Simulation summary

Calculations on Co4NiPtAl6 (No. 12) with DFT-LDA yield a net magnetic moment of 0.1 μB per atom.

Calculations on the (110) surface of MnFe3PtPd (Pmm2) (6.4 Å film) with r2SCAN meta-GGA yield a net magnetic moment of 2.3 μB per atom.

Calculations on the (11-20) face of Mn2Fe4Ni (No. 166) (film thickness 4.8 Å) with r2SCAN meta-GGA yield a net magnetic moment of 2.9 μB per atom.

Calculations on Ca2NiWO6 (P21/c) with GGA-PBEsol yield a net magnetic moment of 0.2 μB per atom.

With r2SCAN+rVV10, we obtain for Co2FeIn (Immm) a net magnetic moment of 1.4 μB per atom.

Calculations on a free-standing 2D crystal of CdI2-type vanadium(II) bromide (2 layers thick) with r2SCAN+D3(BJ) (remark: not the ground state) yield a net magnetic moment of 1.0 μB per atom.

With HISS, we obtain for the (11-20) surface of Eu2O2S (P-3m1) (3.8 Å film) a net magnetic moment of 2.4 μB per atom.

With r2SCAN meta-GGA, we obtain for the (100) surface of CoSi (Pnma) (7.9 Å film) a net magnetic moment of 0.5 μB per atom.